Computed values

At the r2SCAN+rVV10 level, Sb36Te38Se26 glass (remark: a learned potential made the glass; this method failed its lab check; its conductivities tend to be low) shows a vibrational thermal conductivity at 600 K in the Allen–Feldman model of 0.168 W/(m K).

According to r2SCAN+rVV10, 79.5ZnO-20.5Ga2O3 glass (mol%) (remark: a learned potential made the glass; this method failed its lab check; its conductivities tend to be low) has a vibrational thermal conductivity at 600 K in the Allen–Feldman model of 0.847 W/(m K).

According to r2SCAN+rVV10, 67.5SiO2-24.5B2O3-7.9P2O5 glass (mol%) (remark: a learned potential made the glass; this method failed its lab check; its conductivities tend to be low) has a vibrational thermal conductivity at 600 K in the Allen–Feldman model of 0.955 W/(m K).

At the r2SCAN+rVV10 level, As27Ge22Te51 glass (remark: a learned potential made the glass; this method failed its lab check; its conductivities tend to be low) shows a vibrational thermal conductivity at 600 K in the Allen–Feldman model of 0.140 W/(m K).

According to r2SCAN+rVV10, 58.6TiO2-36.6ZrO2-4.7Al2O3 glass (mol%) (remark: a learned potential made the glass; this method failed its lab check; its conductivities tend to be low) has a vibrational thermal conductivity at 600 K in the Allen–Feldman model of 1.34 W/(m K).

According to r2SCAN+rVV10, amorphous As38S62 (remark: a learned potential made the glass; this method failed its lab check; its conductivities tend to be low) has a vibrational thermal conductivity at 100 K in the Allen–Feldman model of 0.156 W/(m K), a vibrational thermal conductivity at 150 K in the Allen–Feldman model of 0.174 W/(m K), a vibrational thermal conductivity at 200 K in the Allen–Feldman model of 0.183 W/(m K), a vibrational thermal conductivity at 250 K in the Allen–Feldman model of 0.189 W/(m K), a vibrational thermal conductivity at 400 K in the Allen–Feldman model of 0.196 W/(m K) and a vibrational thermal conductivity at 500 K in the Allen–Feldman model of 0.198 W/(m K).

According to r2SCAN+rVV10, amorphous In35Sn35Ge30 oxide (remark: a learned potential made the glass; this method failed its lab check; its conductivities tend to be low) has a vibrational thermal conductivity at 100 K in the Allen–Feldman model of 0.411 W/(m K), a vibrational thermal conductivity at 150 K in the Allen–Feldman model of 0.538 W/(m K), a vibrational thermal conductivity at 200 K in the Allen–Feldman model of 0.623 W/(m K), a vibrational thermal conductivity at 250 K in the Allen–Feldman model of 0.682 W/(m K), a vibrational thermal conductivity at 400 K in the Allen–Feldman model of 0.776 W/(m K) and a vibrational thermal conductivity at 500 K in the Allen–Feldman model of 0.805 W/(m K).

According to r2SCAN+rVV10, Si12Te88 glass (remark: a learned potential made the glass; this method failed its lab check; its conductivities tend to be low) has a vibrational thermal conductivity at 600 K in the Allen–Feldman model of 0.121 W/(m K).

According to r2SCAN+rVV10, Si30B42N21H7 glass (density 2.657 g/cm³) (remark: a learned potential made the glass; this method failed its lab check; its conductivities tend to be low) has a vibrational thermal conductivity at 600 K in the Allen–Feldman model of 1.27 W/(m K).

According to r2SCAN+rVV10, Ge8Se50Te42 glass (remark: a learned potential made the glass; this method failed its lab check; its conductivities tend to be low) has a vibrational thermal conductivity at 100 K in the Allen–Feldman model of 0.127 W/(m K), a vibrational thermal conductivity at 150 K in the Allen–Feldman model of 0.132 W/(m K), a vibrational thermal conductivity at 200 K in the Allen–Feldman model of 0.134 W/(m K), a vibrational thermal conductivity at 250 K in the Allen–Feldman model of 0.135 W/(m K), a vibrational thermal conductivity at 400 K in the Allen–Feldman model of 0.136 W/(m K) and a vibrational thermal conductivity at 500 K in the Allen–Feldman model of 0.136 W/(m K).

At the r2SCAN+rVV10 level, amorphous B53N26Si21 at 2.115 g/cm³ (remark: a learned potential made the glass; this method failed its lab check; its conductivities tend to be low) shows a vibrational thermal conductivity at 100 K in the Allen–Feldman model of 0.388 W/(m K), a vibrational thermal conductivity at 150 K in the Allen–Feldman model of 0.596 W/(m K), a vibrational thermal conductivity at 200 K in the Allen–Feldman model of 0.754 W/(m K), a vibrational thermal conductivity at 250 K in the Allen–Feldman model of 0.871 W/(m K), a vibrational thermal conductivity at 400 K in the Allen–Feldman model of 1.07 W/(m K) and a vibrational thermal conductivity at 500 K in the Allen–Feldman model of 1.14 W/(m K).

According to r2SCAN+rVV10, Hf0.76Al0.14Si0.05Zr0.05O1.11N0.547 glass (remark: a learned potential made the glass; this method failed its lab check; its conductivities tend to be low) has a vibrational thermal conductivity at 600 K in the Allen–Feldman model of 0.958 W/(m K).